| Compound | Space group | Case | Functional | Remark | Result |
|---|---|---|---|---|---|
| ScRe2O6 | P2_1/c, #14 | r2SCAN structure, axes b < c < a | r²SCAN with spin–orbit coupling | - | resistivity scaling figure of merit ρλ (constant-λ approximation, from orientation-averaged σ) 29.5 ×10⁻¹⁶ Ω m² |
| Zr2Be17 | R-3m | r2SCAN structure | HSE | - | (ρ₀λ)_a, constant mean free path 18.7 ×10⁻¹⁶ Ω m²; ρλ along the c axis at constant λ 17.8 ×10⁻¹⁶ Ω m²; resistivity scaling figure of merit ρλ (constant-λ approximation, from orientation-averaged σ) 18.4 ×10⁻¹⁶ Ω m² |
| Mg2Rh | I4/mmm, #139 | r2SCAN structure | GGA-PBEsol | - | (ρ₀λ)_a, constant mean free path 14.9 ×10⁻¹⁶ Ω m²; ρλ along the c axis at constant λ 10.8 ×10⁻¹⁶ Ω m²; resistivity scaling figure of merit ρλ (constant-λ approximation, from orientation-averaged σ) 13.2 ×10⁻¹⁶ Ω m² |
| delta-dinickel silicide | - | - | GGA-PBEsol | not checked against measurements | (ρ₀λ)_a, constant mean free path 10.6 ×10⁻¹⁶ Ω m²; ρ₀λ product along b (constant mean free path approximation) 11.1 ×10⁻¹⁶ Ω m²; ρλ along the c axis at constant λ 12.4 ×10⁻¹⁶ Ω m²; product of bulk resistivity and electron mean free path, averaged over current directions, with constant mean free path 11.3 ×10⁻¹⁶ Ω m² |
| Pd2Ga | Pnma, #62 | r2SCAN structure, axes b < a < c | LAK | - | (ρ₀λ)_a, constant mean free path 19.7 ×10⁻¹⁶ Ω m²; ρ₀λ product along b (constant mean free path approximation) 11.0 ×10⁻¹⁶ Ω m²; ρλ along the c axis at constant λ 10.5 ×10⁻¹⁶ Ω m²; resistivity scaling figure of merit ρλ (constant-λ approximation, from orientation-averaged σ) 12.6 ×10⁻¹⁶ Ω m² |
| Ti6O | P-31c, #163 | r2SCAN structure | HSE | - | (ρ₀λ)_a, constant mean free path 25.7 ×10⁻¹⁶ Ω m²; ρλ along the c axis at constant λ 24.2 ×10⁻¹⁶ Ω m²; resistivity scaling figure of merit ρλ (constant-λ approximation, from orientation-averaged σ) 25.2 ×10⁻¹⁶ Ω m² |
| V3PN | Cmcm, #63 | - | HSE | not checked against measurements; this method has a lower state, which isn't used | (ρ₀λ)_a, constant mean free path 10.8 ×10⁻¹⁶ Ω m²; ρ₀λ product along b (constant mean free path approximation) 20.1 ×10⁻¹⁶ Ω m²; ρλ along the c axis at constant λ 14.4 ×10⁻¹⁶ Ω m²; product of bulk resistivity and electron mean free path, averaged over current directions, with constant mean free path 14.1 ×10⁻¹⁶ Ω m² |
| tetragonal pentamolybdenum trisilicide | - | - | r²SCAN | not checked against measurements | (ρ₀λ)_a, constant mean free path 15.2 ×10⁻¹⁶ Ω m²; ρλ along the c axis at constant λ 17.7 ×10⁻¹⁶ Ω m²; product of bulk resistivity and electron mean free path, averaged over current directions, with constant mean free path 15.9 ×10⁻¹⁶ Ω m² |
| Ni2In3 | P-3m1, #164 | - | LAK | not checked against measurements | (ρ₀λ)_a, constant mean free path 13.5 ×10⁻¹⁶ Ω m²; ρλ along the c axis at constant λ 21.2 ×10⁻¹⁶ Ω m²; product of bulk resistivity and electron mean free path, averaged over current directions, with constant mean free path 15.3 ×10⁻¹⁶ Ω m² |
| Ba | Cmcm | r2SCAN structure, axes a < c < b | LAK | the structure isn't fully relaxed; the lattice has imaginary phonons at 295 K in one or more functionals | (ρ₀λ)_a, constant mean free path 35.6 ×10⁻¹⁶ Ω m²; ρ₀λ product along b (constant mean free path approximation) 35.5 ×10⁻¹⁶ Ω m²; ρλ along the c axis at constant λ 29.7 ×10⁻¹⁶ Ω m²; resistivity scaling figure of merit ρλ (constant-λ approximation, from orientation-averaged σ) 33.4 ×10⁻¹⁶ Ω m² |
| BaAg2As2 | I4/mmm | r2SCAN structure | GGA-PBEsol | - | (ρ₀λ)_a, constant mean free path 40.2 ×10⁻¹⁶ Ω m²; ρλ along the c axis at constant λ 17.3 ×10⁻¹⁶ Ω m²; resistivity scaling figure of merit ρλ (constant-λ approximation, from orientation-averaged σ) 27.9 ×10⁻¹⁶ Ω m² |
| CsCl-type TiRe | - | - | HSE | not checked against measurements | ρ₀λ product (constant mean free path approximation) 6.28 ×10⁻¹⁶ Ω m² |
| Mo2As3 | C2/m, #12 | r2SCAN structure, axes b < c < a | r²SCAN | - | resistivity scaling figure of merit ρλ (constant-λ approximation, from orientation-averaged σ) 33.8 ×10⁻¹⁶ Ω m² |
| Nb2OsB2 | P4/mnc, #128 | r2SCAN structure | r²SCAN with spin–orbit coupling | - | (ρ₀λ)_a, constant mean free path 22.0 ×10⁻¹⁶ Ω m²; ρλ along the c axis at constant λ 16.9 ×10⁻¹⁶ Ω m²; resistivity scaling figure of merit ρλ (constant-λ approximation, from orientation-averaged σ) 20.0 ×10⁻¹⁶ Ω m² |
| Ni3Bi2Se2 | C2/m | r2SCAN structure, axes c < b < a | HSE | - | resistivity scaling figure of merit ρλ (constant-λ approximation, from orientation-averaged σ) 22.3 ×10⁻¹⁶ Ω m² |
| Zr2Ir | I4/mcm | r2SCAN structure | r²SCAN with spin–orbit coupling | the lattice has imaginary phonons at 295 K in one or more functionals | (ρ₀λ)_a, constant mean free path 15.7 ×10⁻¹⁶ Ω m²; ρλ along the c axis at constant λ 14.5 ×10⁻¹⁶ Ω m²; resistivity scaling figure of merit ρλ (constant-λ approximation, from orientation-averaged σ) 15.3 ×10⁻¹⁶ Ω m² |